| compound | case | theory | d_min(Zr–O) [Å] | Zr-O bond length (max) [Å] | Zr–O bond length to the adsorbate [Å] |
|---|---|---|---|---|---|
| hydroxylated (-111) surface of monoclinic ZrO2 with 4.5 bridging OH groups per nm² | surface Zr atom (bonded to 6 O, and to O of the adsorbate; 1.6 Å below the adsorbate-free surface's top heavy atom) beside intact adsorbed N2O, coverage 0.75 per nm² | r2SCAN+rVV10 | 2.00 | 2.32 | 2.60 |